[HSE06 hybrid DFT] H interstitial close to the Si(001)/Si3N4 interface, bonded to 2 Si (charge +1) or 1 Si (charge -1), 8.5 Å into Si from interface 1 (remark: one site in one model; this method missed its lab check; includes rebonding): mass-weighted distortion ΔQ (+1/-1) = 4.6 amu^½ Å
[r2SCAN meta-GGA] N dangling bond (backed by three Ga) with added H near the interface of SiO2 on the polar faces of GaN, interface 2 (SiO2 on N-polar GaN(000-1)), 1.0 Å into the GaN (remark: one site in one model; shallow levels aren't counted; a lower structure may be missing): charge state stable throughout the band gap of GaN = 0.00 e
[r2SCAN+rVV10] Co cluster with 3 atoms on Rh(111), lowest-energy geometry found, no chemical reaction with the support (remark: this method missed its lab check; the slab's magnetism may be an artefact; the reference is hcp Co, though this method puts fcc lower): excess energy per atom relative to the bulk metal = 0.74 eV
[PBEsol (partly with r2SCAN force constants) + T-matrix and Boltzmann transport] α-Al2O3 (R-3c), C on O's site, charge +4, C relaxed off the site, like an interstitial beside a vacancy, no free-carrier scattering, 1e20 defects/cm³ (remark: the same calculation in r2SCAN missed its lab check on dopants that give free carriers): average phonon-defect relaxation rate 1/τ at 2 THz, mass mismatch only = 0.0017 ns⁻¹, average phonon-defect relaxation rate 1/τ at 3 THz, mass mismatch only = 0.0083 ns⁻¹, average phonon-defect relaxation rate 1/τ at 4 THz, mass mismatch only = 0.026 ns⁻¹, average phonon-defect relaxation rate 1/τ at 6 THz, mass mismatch only = 0.14 ns⁻¹, average phonon-defect relaxation rate 1/τ at 8 THz, mass mismatch only = 0.30 ns⁻¹, average phonon-defect relaxation rate 1/τ at 12 THz, mass mismatch only = 6.7 ns⁻¹